First-principles data

We ran HSE06 on tetragonal CrFeCuO₄ (space group #91) and found that its theoretical band gap Eg is 2.2 eV.
We ran r²SCAN on rhombohedral AlZn₂Pt₄La (space group #166) and found that its N(EF) is 0.39 per eV per atom.
When monoclinic CeCsP₂S₆ (space group #14) is calculated with r2SCAN+rVV10, the C46 is -4.7 GPa.
When tetragonal InCu₂Zr₂ (space group #127) is calculated with r²SCAN, the first-neighbor distance r(Cu–Cu) is 2.47 Å, the minimum Zr–Cu interatomic distance is 2.73 Å and the minimum Cu–In interatomic distance is 2.82 Å.
When monoclinic IrRuNi₂ (space group #8) is calculated with r²SCAN, the minimum Ni–Ru interatomic distance is 2.53 Å and the minimum Ni–Ir interatomic distance is 2.54 Å.
We ran r2SCAN shifted to the HSE06 gap on rhombohedral TlAlB₂O₆ (space group #148) and found that its static index of refraction (electronic only) is 1.90, its ε∞ is 3.60, its n at 589 nm is 1.94, its double refraction at long wavelengths is 0.089, its 589 nm birefringence is 0.099 and its Abbe number Vd is 32.
When CsK2Sn2Cl7 (space group Imm2) is calculated with r2SCAN+rVV10, the formation enthalpy is -1.7 eV atom⁻¹.
We ran r2SCAN+U on Ca2PbCuF8 (space group P-1) and found that its occupation n_6s per Pb atom is 1.9, its Pb 6s-band center vs. VBM (occupied states) is -4.33 eV, its occupation n_6p per Pb atom is 0.7, its Pb 6p-band center vs. VBM (occupied states) is -3.77 eV, its occupation n_3d per Cu atom is 9.1 and its Cu 3d-band center vs. VBM (occupied states) is -3.47 eV.
When monoclinic C₁₁H₁₄BrNO₃ (space group #4) is calculated with r2SCAN+rVV10, the E_hull is 271 meV atom⁻¹, the energy of cohesion is 4.62 eV atom⁻¹ and the ρ is 1.64 g/cc.
When V2Co3Zn2 (space group R-3m) is calculated with r²SCAN, the elastic shear modulus is 67.4 GPa, the elastic modulus (E) is 178 GPa, the Poisson's ratio (μ) is 0.32, the ρ is 7.76 g/cc, the bulk modulus (K) is 165 GPa and the universal anisotropy index A^U is 0.52.
When Rb2K3BaBr6 (space group C2/m) is calculated with r2SCAN+rVV10, the L* is 22, the color coordinate a* is 4, the color parameter b* is -3 and the CIELAB chroma C* is 5.
When orthorhombic In₆Pd₆Sr (space group #71) is calculated with r²SCAN, the L* is 83, the color coordinate a* is -2, the color parameter b* is 7 and the CIELAB chroma C* is 7.
We ran r²SCAN on tetragonal Pt₂RhTi (space group #123) and found that its interband imaginary permittivity ε″ at 0.5 eV is 10, its interband imaginary permittivity ε″ at 0.75 eV is 29, its interband imaginary permittivity ε″ at 1 eV is 36, its interband imaginary permittivity ε″ at 1.25 eV is 36, its interband imaginary permittivity ε″ at 1.5 eV is 34 and its interband imaginary permittivity ε″ at 2 eV is 46.
When tetragonal SeO₂ (space group #135) is calculated with r2SCAN+rVV10, the C11 is 39.7 GPa, the C12 is 25.2 GPa, the C13 is 6.6 GPa, the C33 is 153 GPa, the C44 is 9.8 GPa and the C66 is 9.3 GPa.
We ran r²SCAN on monoclinic ZrCu₂Se₃ (space group #12) and found that its atomic volume is 21 Å3/atom.
We ran r2SCAN+rVV10 on Bi3AsSe2 (space group C2/c) and found that its width of the energy range where the principal components of Re ε differ in sign is 0.00 eV and its mean ε2 over 800–2500 nm (interband only, no Drude term) is 36.